First-principles data

| Formula | Case | Theory | Remark | Result |
|---|---|---|---|---|
| H-covered Si(111) at 5.2 H atoms/nm², starting from the clean (2×2) reconstruction with adatoms and rest atoms | removal of one surface atom as SiH4(g), 1.53 nm² slab cell | RPBE//r2SCAN+rVV10 | not checked against measurements; a rebuilt layer, which a real surface needn't reach; an upper bound | removal energy (at the easiest site found, with any ligands taken from the surface) 4.59 eV |
| surface dissociation step RhF3* + * → RhF2* + F* on Al/Rh-terminated RhAl(110) | - | harmonic transition-state theory on rev-vdW-DF2 | this method missed its lab check on barriers | log10 of the forward rate constant in s⁻¹ (200 °C) 7.5; log10 of the forward rate constant in s⁻¹ (300 °C) 8.4; log10 of the forward rate constant in s⁻¹ (400 °C) 9.1; log10 of the backward rate constant in s⁻¹ (300 °C, per site at unit coverages) -0.1 |